Computed values

We ran PW91 on MgZn₄S₅ (R3m, no. 160) and found that its hole eff. mass (directional harmonic avg.) is 0.477 m0.
When Cs₂Mg₃N₂Se (P6/mmm, no. 191) is calculated with PBE (remark: doubtful: the gap is so narrow that the bands may be inverted), the hole eff. mass (directional harmonic avg.) is 0.294 m0.